{"compound": "KAg2AmTe4", "space_group": "I4mm, #107", "method": "r2SCAN+rVV10", "mean K Bader volume [Å^3]": 20.9, "mean Ag Bader volume [Å^3]": 20.8, "mean Am Bader volume [Å^3]": 22.9, "mean Te Bader volume [Å^3]": 35.7}
{"compound": "Hf2Rh3Ga", "space_group": "P-3m1, #164", "method": "r²SCAN", "mean Hf Bader volume [Å^3]": 12.5, "mean Rh Bader volume [Å^3]": 19.3, "mean Ga Bader volume [Å^3]": 13.5}